amorphous In-Zn oxide (In:Zn = 1:2), Zn atom (neighbours O at 1.96, 1.97, 2.02 and 2.37 Å; H at 1.64 Å; nearest metal In at 2.97 Å; 1.64 Å from the defect) at interstitial H (charge -1; as H on metal; nearest metals Zn at 1.6 Å, In at 1.8 Å, Zn at 2.3 Å, Zn at 3.3 Å and In at 3.4 Å) by HSE06 ΔSCF on r2SCAN geometries (remark: not checked against measurements; a learned potential made the glass; usually not the lowest form at this charge; without the cell's charged background, about 0.2 eV higher per unit of positive charge) => ΔBE(Zn 2p) relative to the Zn mean in the defect-free film -0.04 eV
cubic diamond (carbon), substitutional Mn, μ_tot(q = 0) = 1 μB, μ_tot(q = -1) = 0 μB by r²SCAN (remark: such energies were too low in their lab check) => classical (Franck-Condon) emission energy for radiative electron capture at charge 0 1.76 eV, optical ionization energy (vertical) for electron detrapping from charge -1 1.83 eV, vertical transition energy for radiative hole capture, initial charge state -1 2.53 eV, E_opt (vertical), hole photoionization to the valence band from charge 0 2.60 eV
amorphous Ga-Zn oxide (Ga:Zn = 1:1), Zn atom (bonded to 5 O; to 4 O without the defect; 2.83 Å from the defect) at an O vacancy (charge +2; the missing O was bonded to 1 Ga and 2 Zn; nearest metals Zn at 1.9 Å, Ga at 2.4 Å, Zn at 2.4 Å, Ga at 2.7 Å and Zn at 2.8 Å) by LAK on r2SCAN geometries (remark: such values missed their lab check; a learned potential made the glass; the sign means little, as η is near 1) => QCC C_Q for Zn-67 -12.2 MHz
bare (10-10) face of beta-Si3N4, Si atom (in Cl2Si; bonded to 2 Cl, and to 2 N of the surface) of reacted SiCl4 (split into Cl2Si (on N) and 2 × Cl (on Si)), adsorbate coverage of 0.76 per nm² by r2SCAN ΔSCF on r2SCAN+rVV10 geometries (remark: not checked against measurements; other products may be lower) => Si 2p3/2 CLS relative to Si coordinated to 4 Cl in an isolated SiCl4 molecule -1.68 eV, initial-state contribution to the Si 2p3/2 core-level shift relative to Si bonded to 4 Cl in gas-phase SiCl4 -0.43 eV, final-state relaxation contribution to the Si 2p3/2 chemical shift from silicon bonded to 4 chlorine atoms in the free SiCl4 molecule -1.25 eV
Sn-doped antipolar orthorhombic Pbca ZrO2 with 6.25% of the cation sites occupied by Sn, epitaxially strained to the (111) plane of the polar phase at -2% biaxial strain, in its own lowest-energy orientation, single Zr30Sn2O64 SQS by r2SCAN+rVV10 (remark: not checked against measurements) => minimum pseudocubic lattice parameter 5.000 Å, intermediate pseudocubic lattice parameter 5.048 Å, largest pseudocubic lattice parameter 5.223 Å
initially bare TiN(100), after adding 8.4 O per nm², one impact of a neutral 25 eV Ar atom, incidence: normal, impact parameters: 1.91 Å (O, 0.2 Å above origin) and 0.89 Å (N, 2.0 Å below origin), slab temperature: 0 K, depth origin: topmost host atom, positive downward by r2SCAN molecular dynamics (remark: one trajectory, not a mean) => E_kin,slab(t = 39.2 fs) 4.31 eV, E_kin,slab(t = 129 fs) 8.18 eV, E_kin,slab(t = 208.9 fs) 6.56 eV, E_kin,slab(t = 258.9 fs) 6.71 eV, E_kin,slab(t = 334.5 fs) 4.69 eV, E_kin,slab(t = 376.6 fs) 4.03 eV
the reactant complex of the gas-phase protolysis Nb(CH3O)5 + HCOOH → Nb(CH3O)4(HCOO) + CH3OH, singlet by PBE0-D3(BJ)//ωB97X-D3(BJ) (remark: not checked against measurements) => relative enthalpy at 298 K (vs. separated reactants) -38.5 kJ/mol
SrTiO3 (amorphous), reaction Ti-O + NH3 → Ti-NH2 + H-O of one molecule with one Ti-O bond, attack on Ti in one TiO5 unit, breaking a representative 1.83 Å bond to O with 2 Ti and 2 Sr neighbors at 90°, 94° and 129° to that bond by r2SCAN+rVV10 (remark: a learned potential made the glass; other bonds change too) => zero-point correction ΔE_ZPE for the intact molecule adjacent to the bond before reaction (vs. isolated molecule and pristine glass) 0.12 eV
amorphous In-Ga-Zn oxide (In:Ga:Zn = 1:3:2), defect-free by HSE06 ΔSCF on r2SCAN geometries (remark: such values missed their lab check; a learned potential made the glass) => Δ⟨BE(O 1s) − BE(Ga 2p)⟩ vs. crystalline β-Ga2O3, average over 8 quenched samples -0.18 eV, change in the mean binding-energy difference O 1s minus Ga 2p relative to crystalline β-Ga2O3, lowest of 8 quenched samples -0.29 eV, change in the mean O 1s − Ga 2p binding-energy difference relative to crystalline β-Ga2O3, highest of 8 quenched samples -0.07 eV, 1-standard-deviation spread of the change in the mean oxygen 1s minus gallium 2p binding energy difference over 8 quenched samples 0.08 eV, change in the mean O 1s − In 3d binding-energy difference relative to crystalline In2O3, mean over 8 quenched samples 0.23 eV, shift in mean EB(O 1s) − EB(In 3d) with respect to crystalline In2O3, lowest of 8 quenched samples 0.04 eV
beta-gallium sesquioxide, pair made of Hf substituting for Ga and Li substituting for Ga, charge 0, spin 1/2, on the Ga site with 6 O at a mean 2.00 Å and the Ga site with 6 O at a mean 2.00 Å, about C1 symmetry, nucleus: Ga with 4 O at 1.80 to 1.88 Å, 3.3 Å from the atom with the most spin by HSE06 => nuclear quadrupole coupling constant (NQCC) of gallium-69 20.0 MHz, asymmetry parameter η 0.55, net spin within the atom's Voronoi cell -0.002 electrons, p-orbital spin population in the atom's PAW sphere -0.001 electrons
N dangling bond backed by three Ga, with the N replaced by S, near the SiO2/polar GaN interfaces, SiO2/GaN interface 2, nitrogen-polar (000-1) orientation of the GaN, 1.1 Å into the GaN by HISS (remark: one site in one model; a metastable level in HSE06; the carrier is trapped on other atoms nearby; the same calculation in HSE06 missed its lab check) => E(+1/0) − EV, with EV of GaN 0.75 eV
baddeleyite (zirconium(IV) oxide), pair made of Cl substituting for O and Nb substituting for Zr, lowest-energy configuration for each charge state by r²SCAN (remark: not checked against measurements) => relaxation volume ΔV_rel of the -1 charge state, Fermi energy at the valence band edge 5.3 Å³, charge-state -1 relaxation volume, Fermi level pinned to the conduction band edge 5.2 Å³